baddeleyite-type hafnium oxide, substitutional Mg impurity at the Hf site paired with Cu in an interstitial position, charge +2, spin 1/2, about C1 symmetry, nucleus: Hf with 7 O at 2.03 to 2.26 Å, 2.12 Å from the atom with the most spin / PBEsol on HSE06 geometries / Voronoi spin population of the atom -0.010 electrons
alpha-quartz SiO2 (space group P3221), Zr on Si's site next to interstitial O, charge +1, spin 1/2, about C1 symmetry, nucleus: Si with 4 O at 1.60 to 1.64 Å, 3.52 Å from the atom with the most spin / HSE / Voronoi spin population of the atom 0.000 electrons
4H-silicon carbide (space group P63mc), C-on-Si antisite defect paired with a substitutional vanadium impurity at the Si site, 4H polytype, charge 0, spin 1/2, on the quasi-cubic site of Si and the quasi-cubic site of Si, about C1 symmetry, nucleus: Si with 4 C at 1.87 to 1.89 Å, 3.14 Å from the atom with the most spin / r2SCAN on HSE06 geometries / Voronoi spin population of the atom 0.012 electrons
diamond cubic Si (space group Fd-3m), In on Si's site next to interstitial Cr, charge 0, spin 5/2, about C3v symmetry, nucleus: Si with 4 Si at 2.32 to 2.42 Å and 1 Cr at 2.50 Å, 2.5 Å from the atom with the most spin, mean of 3 alike / DD-PBE0 on HSE06 geometries / Voronoi spin population of the atom 0.105 electrons
diamond-cubic germanium (space group Fd-3m), In at a substitutional site paired with N at a substitutional site, at the measured lattice, charge -1, spin 1/2, about C3v symmetry, nucleus: Ge with 4 Ge at 2.45 to 2.46 Å, 9.72 Å from the atom with the most spin, mean of 3 alike / PBEsol on HSE06 geometries (remark: the cell is far too small for this state; sensitive to the k-mesh) / Voronoi spin population of the atom 0.005 electrons
beta-silicon nitride, Si-on-N antisite defect paired with a substitutional Ti impurity at the Si site, charge 0, spin 1/2, on the N site with 3 Si at a mean 1.73 Å, about Cs symmetry, nucleus: Si with 4 N at 1.71 to 1.75 Å, 3.48 Å from the atom with the most spin, mean of 2 alike / PBEsol on HSE06 geometries / Voronoi spin population of the atom 0.004 electrons
hafnon (hafnium silicate), substitutional F impurity at the O site paired with a Hf-site vacancy, charge 0, spin 1/2, about C1 symmetry, nucleus: F with 1 Si at 1.62 Å and 1 Hf at 2.46 Å, part of the defect, 3.14 Å from the atom with the most spin / PBEsol on HSE06 geometries (remark: this charge is never the stable one) / Voronoi spin population of the atom 0.000 electrons
zinc-blende gallium arsenide, substitutional O impurity at the As site paired with a substitutional Se impurity at the As site, charge +1, spin 1/2, about Cs symmetry, nucleus: As with 4 Ga at 2.45 to 2.47 Å, 10.24 Å from the atom with the most spin / HSE (remark: this charge is never the stable one) / Voronoi spin population of the atom 0.004 electrons / site-projected net spin of p character (PAW sphere) 0.002 electrons
corundum (alumina), substitutional Ca impurity at the Al site paired with Cu in an interstitial position, charge +1, spin 1/2, about C1 symmetry, nucleus: Cu with 6 O at 1.86 to 2.03 Å and 2 Al at 2.23 to 2.27 Å, part of the defect and with the most spin / r2SCAN on HSE06 geometries / Voronoi spin population of the atom 0.631 electrons
HfZrO4 (space group Pc), Sr on Hf's site, polar orthorhombic phase, Hf and Zr in alternate (001) planes, charge -1, spin 1/2, about C1 symmetry, nucleus: Hf with 7 O at 2.04 to 2.25 Å, 3.15 Å from the atom with the most spin / DD-PBE0 on HSE06 geometries (remark: this charge is never the stable one) / Voronoi spin population of the atom -0.004 electrons
rutile SnO2 (space group P42/mnm), Nb on Sn's site next to a vacancy of Sn, charge -2, spin 1/2, about C1 symmetry, nucleus: Sn with 6 O at 1.93 to 2.12 Å, 2.1 Å from the atom with the most spin / r2SCAN on HSE06 geometries / Voronoi spin population of the atom -0.006 electrons
baddeleyite (zirconia), substitutional Ni impurity at the Zr site, charge -1, spin 1/2, about C1 symmetry, nucleus: Ni with 6 O at 1.86 to 2.19 Å, part of the defect and with the most spin / HSE / Voronoi spin population of the atom 1.031 electrons / atomic s spin population ρ_s (PAW sphere) 0.009 electrons / site-projected net spin of p character (PAW sphere) 0.004 electrons / integrated d spin density inside the atomic PAW sphere 1.007 electrons
hexagonal lanthanum oxide (space group P-3m1), substitutional Al impurity at the La site paired with a substitutional Y impurity at the La site, charge +1, spin 1/2, about C1 symmetry, nucleus: Y with 7 O at 2.25 to 2.61 Å, part of the defect, 2.47 Å from the atom with the most spin / PBEsol on HSE06 geometries (remark: a lower, rearranged state exists) / Voronoi spin population of the atom -0.008 electrons
zinc-blende SiGe, substitutional Cd impurity at the Si site, an ordered alloy, charge -1, spin 1/2, about Cs symmetry, nucleus: Ge with 4 Si at 2.40 to 2.41 Å, 3.79 Å from the atom with the most spin, mean of 2 alike / DD-PBE0 on HSE06 geometries (remark: sensitive to the k-mesh) / Voronoi spin population of the atom 0.031 electrons
wurtzite aluminum nitride (space group P63mc), substitutional O impurity at the N site paired with a substitutional Y impurity at the Al site, charge 0, spin 1/2, about C1 symmetry, nucleus: Al with 4 N at 1.86 to 1.90 Å, 3.09 Å from the atom with the most spin / DD-PBE0 on HSE06 geometries (remark: this charge is never the stable one) / Voronoi spin population of the atom 0.014 electrons
rutile titanium dioxide (space group P42/mnm), substitutional Os impurity at the Ti site, charge 0, spin 1, about D2h symmetry, nucleus: Ti with 6 O at 1.92 to 1.97 Å, 3.59 Å from the atom with the most spin, mean of 4 alike / HSE / Voronoi spin population of the atom 0.003 electrons / integrated d spin density inside the atomic PAW sphere 0.003 electrons
cubic yttrium oxide, substitutional N impurity at the O site paired with a substitutional N impurity at the O site, charge -1, spin 1/2, about C2 symmetry, nucleus: Y with 5 O at 2.24 to 2.37 Å and 1 N at 2.28 Å, 2.28 Å from the atom with the most spin, mean of 2 alike / r2SCAN on HSE06 geometries (remark: this charge is never the stable one) / Voronoi spin population of the atom -0.003 electrons
wurtzite GaN (space group P63mc), In on Ga's site next to interstitial F, charge 0, spin 1/2, about C1 symmetry, nucleus: In with 4 N at 2.12 to 2.14 Å, part of the defect, 3.44 Å from the atom with the most spin / DD-PBE0 on HSE06 geometries (remark: this charge is never the stable one) / Voronoi spin population of the atom 0.000 electrons
zinc-blende InP (space group F-43m), vacancy of P next to interstitial H, charge +1, spin 1/2, about Cs symmetry, nucleus: In with 4 P at 2.56 to 2.57 Å, 4.26 Å from the atom with the most spin / HSE (remark: this charge is never the stable one) / Voronoi spin population of the atom 0.015 electrons / atomic s spin population ρ_s (PAW sphere) 0.005 electrons / site-projected net spin of p character (PAW sphere) 0.008 electrons / integrated d spin density inside the atomic PAW sphere 0.003 electrons